optB88-vdW//rev-vdW-DF2 gives Ru(PF<sub>3</sub>)* dissociation into Ru* and PF<sub>3</sub>* on P-precovered Ru(0001) (5.9 P/nm²) (surface cell area 1.02 nm²) (remark: the same calculation in rev-vdW-DF2 missed its lab check on clean surfaces' barriers; the surface itself rearranges; the barrier may be too low, as DFT didn't follow the whole path) an activation barrier from the adsorbed reactant of 1.35 eV.
r²SCAN+rVV10//rev-vdW-DF2 gives *BHF<sub>2</sub> → *BF<sub>2</sub> + *H over Mo(321) (remark: the same calculation in rev-vdW-DF2 missed its lab check) an activation barrier from the adsorbed reactant of 0.14 eV and an energy of the transition state relative to the gas-phase reactant of -1.27 eV.
rev-vdW-DF2 gives the reaction Ru(acac)2(CO)2* → Ru(acac)2(CO)* + CO* on Al-terminated RuAl(100) (acac: acetylacetonate) (remark: this method missed its lab check; the barrier may be far too high, as the path may not begin at the reactant's lowest pose) an activation barrier from the adsorbed reactant of 1.87 eV and an energy of the transition state relative to the gas-phase reactant of -2.20 eV.
optB88-vdW//rev-vdW-DF2 predicts that the reaction TaCl2* → TaCl* + Cl* on Al-terminated Al3Ta(110) (remark: the same calculation in rev-vdW-DF2 missed its lab check) has an activation barrier from the adsorbed reactant of 0.64 eV.
RPBE//rev-vdW-DF2 gives the reaction SiH2I* → SiH2* + I* on Si-terminated tetragonal MoSi2(112) an activation barrier from the adsorbed reactant of 0.40 eV.
optB88-vdW//rev-vdW-DF2 predicts that Rh(CH<sub>3</sub>C(O)CHC(CH<sub>2</sub>)O)* → Rh* + CH<sub>3</sub>C(O)CHC(CH<sub>2</sub>)O* on Rh(211) (remark: the same calculation in rev-vdW-DF2 missed its lab check; the barrier may be far too high, as the path may not begin at the reactant's lowest pose) has an activation barrier from the adsorbed reactant of 1.06 eV.
rev-vdW-DF2 predicts that the reaction Ir(acac)2* → Ir(acac)* + acac* on Ir(211) (acac: acetylacetonate) (remark: this method missed its lab check; the saddle is mainly another motion than the bond's breaking) has an activation barrier from the adsorbed reactant of 0.56 eV.
optB88-vdW//rev-vdW-DF2 predicts that the reaction Al(acac)* → Al* + acac* on Al/Ni-terminated NiAl(110) (acac: acetylacetonate) (remark: the same calculation in rev-vdW-DF2 missed its lab check) has an activation barrier from the adsorbed reactant of 1.59 eV.
rev-vdW-DF2 gives CHCHC* dissociation into CHC* and CH* on the Al/Sc-terminated Al<sub>3</sub>Sc(111) surface (remark: this method missed its lab check; the saddle has no imaginary mode on a rigid slab) an activation barrier from the adsorbed reactant of 1.40 eV.
r²SCAN+rVV10//rev-vdW-DF2 gives the loss of one Cl atom from adsorbed SiClCH₃ to the Cu(111) surface, leaving SiCH₃* and Cl* (remark: the same calculation in rev-vdW-DF2 missed its lab check) an activation barrier from the adsorbed reactant of 0.22 eV.
r²SCAN+rVV10//rev-vdW-DF2 gives the elementary step SiCl<sub>4</sub>* → SiCl<sub>3</sub>* + Cl* on the Si termination of C54-TiSi<sub>2</sub>(111) at 8.8 nm⁻² Si precoverage (surface cell area 1.36 nm²) (remark: the same calculation in rev-vdW-DF2 missed its lab check on clean surfaces' barriers; DFT didn't follow the whole path) an activation barrier from the adsorbed reactant of 0.76 eV, a reverse activation barrier from the separately adsorbed products of 1.45 eV and an energy of the transition state relative to the gas-phase reactant of 0.38 eV.
RPBE//rev-vdW-DF2 gives loss of one Cl atom from adsorbed AlH<sub>2</sub>Cl to the surface, forming AlH<sub>2</sub>* and Cl*, on Al-terminated Al<sub>3</sub>Ti(110) an activation barrier from the adsorbed reactant of 0.38 eV and an energy of the transition state relative to the gas-phase reactant of -1.04 eV.
r²SCAN+rVV10//rev-vdW-DF2 gives the reaction TiH(NH2)* → TiH* + NH2* on N/Ti-terminated TiN(100) (remark: the same calculation in rev-vdW-DF2 missed its lab check) an activation barrier from the adsorbed reactant of 1.95 eV.